DFT results

Within r2SCAN+rVV10, RbNaO (P4/nmm, no. 129) is found to have a theoretical density of 3.96 g/cm^3, an energy above the lowest-energy combination of other phases of -17 meV per atom and an E_coh of 2.87 eV/atom. Within r2SCAN, a (001)-oriented surface of CdTi2O5 (Cmcm, no. 63) is found to have an E_vac − E_VBM of 6.7 eV. Within HSE06+D3, a neutral Se vacancy in Pb3Bi2Se6 (R-3m) is found to have a net magnetic moment of the vacancy supercell relative to the pristine supercell of 0.00 μ_B. Within r2SCAN+rVV10, ordered Ga0.75Al0.25Sb (P-43m, no. 215) is found to have a V/N of 29 Å^3/atom. Within r2SCAN+rVV10, Hg8Cd3AuTe8S4 (Cm, no. 8) is found to have a V/N of 31 Å^3/atom. Zn15GeO16 (Cm, no. 8) was studied in B3LYP, where its calculated band-gap energy (incl. SOC) equals 2.45 eV, its theoretical density equals 5.46 g/cm^3 and its energy above the lowest-energy combination of other phases equals 48 meV per atom. Within r2SCAN+rVV10, ordered Ba0.5Ca0.5Cl2 (P2/c, no. 13) is found to have a bulk modulus B of 30 GPa. Experimentally, NbBO4 (I41/amd) has a density of 5.27 g/cm³ (zircon type, X-ray density). Within r2SCAN+rVV10, schiavinatoite (NbBO4) is found to have a theoretical density of 5.25 g/cm^3, an energy above the lowest-energy combination of other phases of -68 meV per atom and an E_coh of 6.90 eV/atom. Mg3InGaO6 (R3m, no. 160) (element: Ga) was studied in r2SCAN-L, where its average ⁷¹Ga isotropic shielding equals 1594 ppm and its ⁷¹Ga magnetic shielding spread among Ga sites equals 0 ppm. Within r2SCANh, Zn16Ge8Si7BN32 (P1, no. 1) (remark: the magnetic order is undecided) is found to have a net spin moment of 0.0 μB per atom. Li2Pd3Pb3 (P63/mcm) was studied in r2SCAN, where its net spin moment equals 0.0 μB per atom. MnPt2Al4 (R-3m, no. 166) was studied in r2SCAN, where its largest atomic magnetic moment equals 3.66 μ_B, its saturation magnetization equals 0.00 T, its absolute DOS spin polarization at EF equals 0.00 % and its FM stabilisation energy against the most favourable competing order equals -21 meV per magnetic atom.